DFT results

## Zn4Au3RhLa2 (space group P-4m2, #115), neutral gold vacancy (4-fold site), 30-site supercell, all Δμ = 0 relative to the elemental phases
MACE-MPA-0 (machine-learned potential) results
remark: doubtful: it relaxed to a cell whose proportions differ from the given one's by over 8%
formation energy: 0.68 eV